{"compound": "CrMnTl₂F₆", "space_group": "I4/mmm", "method": "r²SCAN+U", "nearest-neighbour Cr–F distance [Å]": 1.99, "nearest-neighbour Mn–F distance [Å]": 2.08, "nearest-neighbour Tl–F distance [Å]": 2.92}
{"compound": "GaYSrS₄", "space_group": "P2₁/m", "method": "r2SCAN", "nearest-neighbour Ga–S distance [Å]": 2.23, "nearest-neighbour Y–S distance [Å]": 2.73, "nearest-neighbour Sr–S distance [Å]": 2.88}
{"compound": "MnVZr", "space_group": "Imma", "method": "r2SCAN", "nearest-neighbour V–V distance [Å]": 2.58, "nearest-neighbour V–Mn distance [Å]": 2.59, "nearest-neighbour Zr–V distance [Å]": 3.01}
{"compound": "WLiRbO₄", "space_group": "Cc", "method": "r2SCAN", "nearest-neighbour W–O distance [Å]": 1.78, "nearest-neighbour Li–O distance [Å]": 1.90, "nearest-neighbour Rb–O distance [Å]": 2.91}